Simulation summary

At the PET-OMat-S (machine-learned potential) level, monoclinic HfV$_{3}$C$_{4}$ (#12) shows a formation enthalpy of -0.53 eV atom⁻¹. According to DFT (PBEsol), cubic perovskite LAO has a formation enthalpy of -3.45 eV atom⁻¹. Experiment gives La2Al2O6 (R-3c) a formation enthalpy of -3588 kJ/mol, or -3.7185 eV/atom (298 K). At the RPBE level, monoclinic PtPdNi$_{2}$Si$_{4}$ (#6) ((010) plane strained biaxially by -1.2%) shows a DOS near E$_{F}$ (about ±0.2 eV) of 0.336 states/eV per atom, an energy difference ΔE with respect to the unstrained lattice of 2.124 meV per atom and an average in-plane stress (σ$_{xx}$ + σ$_{yy}$)/2 (tensile > 0) of -1.784 GPa. At the GW (G0W0@PBE) level, cubic titanium orthosilicate (#216) shows a theoretical E$_{g}$ (direct) of 7.036 eV.